First-principles data

A surface N atom (bonded to H and Si, and to O of the adsorbate; 0.5 Å below the adsorbate-free surface's top heavy atom) beside reacted O2 (split into O (on N) and O (on Si)) on amorphous Si3N4 with 4.3 NH2 and 4.3 NH per nm² (coverage 0.86 per nm²) was studied in PBEsol ΔSCF on r2SCAN+rVV10 geometries (remark: its lab check passed, but had no case like this; one small patch, and a learned potential made the glass; the surface is metastable, as it has a lower form; other products may be lower; less sure, as electrons probably drifted into a level that the hole pulls down), where its N 1s core-electron binding energy (CEBE) from the adsorbate-free substrate's vacuum level on a scale anchored to one measured line equals 403.59 eV and its N 1s binding energy shift relative to the substrate peak equals 2.43 eV.

An N atom (bonded to 2 C and Sn; one of 3 alike) of gaseous tris(dimethylamido)(methyl)tin (SnMe(NMe2)3) (in the isolated-molecule limit) was studied in r2SCAN ΔSCF on r2SCAN+rVV10 geometries, where its N 1s binding energy (referenced to the vacuum level, calibrated to one measured line) equals 403.24 eV, its N 1s BE shift from N with 3 bonded H neighbors in NH3 vapor equals -2.28 eV, its N 1s XPS shift due to initial-state effects, relative to N with 3 bonded H neighbors in NH3 vapor equals -0.05 eV and its N 1s core-level shift minus its initial-state part, relative to N bonded to 3 H in gas-phase NH3 equals -2.23 eV.

An N atom (bonded to 5 Ti at 2.03 to 2.22 Å; in the electrode's outer plane) in a stack of m-HfO2(010) with TiN(001) top and bottom electrodes and 3.7 additional O atoms per nm² was studied in LAK ΔSCF on r2SCAN geometries (remark: atoms' shifts narrowly missed their lab check; one small model of the interface), where its EB(N 1s) relative to EF, calibrated to one measured peak equals 396.43 eV and its N 1s core-level shift relative to the mean binding energy inside the electrode equals -0.66 eV.

Within r2SCAN ΔSCF on r2SCAN+rVV10 geometries, an N atom (in C4H12NSi; bonded to 2 C and Si, and to Al of the surface) of reacted SiMe3(NMe2) (split into C4H12NSi (on Al and N) and CH3 (on Al)) on pristine AlN (10-10) facet (1.08 nm⁻² coverage) (remark: its lab check passed, but had no case like this; other products may be lower) is found to have a N 1s core-electron binding energy (CEBE) from the adsorbate-free substrate's vacuum level on a scale anchored to one measured line of 404.77 eV, a N 1s binding energy shift relative to the substrate peak of 3.66 eV, a N 1s BE shift from the substrate line (initial-state part only) of 2.97 eV and a final-state component of the N 1s CLS (referenced to the substrate line) of 0.69 eV.

An N atom (in C6H17HfN2O; bonded to 2 C and Hf, and to Hf of the surface) of the adsorbed product of the step O-Hf(NEtMe)3* + H2O → O-Hf(NEtMe)2(OH)* + HNEtMe (earlier: Hf(NEtMe)4 binds at O-H and loses NEtMe as HNEtMe) on hydroxylated (-111) surface of monoclinic HfO2 with 2.3 terminal and 2.3 bridging OH groups per nm² (0.76 nm⁻² coverage) was studied in HSE06 ΔSCF on r2SCAN+rVV10 geometries (remark: its lab check passed, but had no case like this; the product may have lower forms), where its N 1s core-electron binding energy (CEBE) from the adsorbate-free substrate's vacuum level on a scale anchored to one measured line equals 403.14 eV.

An N atom (in C6H15InN; bonded to 3 C and In) of reacted (3-dimethylaminopropyl)dimethylindium (split into C6H15InN (on O) and CH3 (on In)) on bare amorphous InGaZnO4 (coverage 0.86 per nm²) was studied in HSE06 ΔSCF on r2SCAN+rVV10 geometries (remark: its lab check passed, but had no case like this; one small patch, and a learned potential made the glass; other products may be lower), where its N 1s core-electron binding energy (CEBE) from the adsorbate-free substrate's vacuum level on a scale anchored to one measured line equals 405.85 eV.

An N atom (bonded to 3 Ru of the surface) of adsorbed atomic N on Ru(0001) surface with a monolayer of hydrogen adsorbed at fcc hollow sites (0.99 nm⁻² coverage) was studied in RPBE ΔSCF on r2SCAN+rVV10 geometries (remark: at best metastable, as a reacted form is lower; a bond of the surface opens), where its EB(N 1s) (EF = 0, calibrated to one experimental line) equals 396.60 eV.

Within RPBE ΔSCF on r2SCAN+rVV10 geometries, an N atom (bonded to 3 Cu of the surface) of adsorbed atomic N on clean Cu(111) surface (1.14 nm⁻² coverage) is found to have an EB(N 1s) (EF = 0, calibrated to one experimental line) of 395.77 eV.

Within PBEsol ΔSCF on r2SCAN+rVV10 geometries, an N atom (bonded to 2 C, and to Mo of the surface) of intact adsorbed pyridine on clean Mo(110) surface (0.89 nm⁻² coverage) (remark: its lab check passed, but had no case like this) is found to have an EB(N 1s) (EF = 0, calibrated to one experimental line) of 398.18 eV.

Within r2SCAN ΔSCF on r2SCAN+rVV10 geometries, an N atom (bonded to 2 C and Si) of gaseous (diisopropylamino)silane (SiH3(NiPr2)) (isolated molecule) is found to have a N 1s binding energy (referenced to the vacuum level, calibrated to one measured line) of 403.63 eV, a N 1s BE shift from N with 3 bonded H neighbors in NH3 vapor of -1.89 eV, a N 1s XPS shift due to initial-state effects, relative to N with 3 bonded H neighbors in NH3 vapor of -0.01 eV and a N 1s core-level shift minus its initial-state part, relative to N bonded to 3 H in gas-phase NH3 of -1.88 eV.

An N atom (bonded to 2 C and Zr, and to Si of the surface; one of 3 alike) of intact adsorbed Zr(NMe2)4 on bare CoSi2(111), ending in a Si-Co-Si trilayer (coverage 0.91 per nm²) was studied in r2SCAN ΔSCF on r2SCAN+rVV10 geometries (remark: its lab check passed, but had no case like this), where its EB(N 1s) (EF = 0, calibrated to one experimental line) equals 398.86 eV.

Within r2SCAN ΔSCF on r2SCAN+rVV10 geometries, an N atom (in a molecule with no bond to the surface; bonded to N and C; accepting an H bond from O) of intact adsorbed benzotriazole on amorphous SiO2 bearing 4.1 OH groups per square nanometer (0.69 nm⁻² coverage) (remark: its lab check passed, but had no case like this; one small patch, and a learned potential made the glass; the surface is metastable, as it has a lower form) is found to have a N 1s core-electron binding energy (CEBE) from the adsorbate-free substrate's vacuum level on a scale anchored to one measured line of 405.48 eV.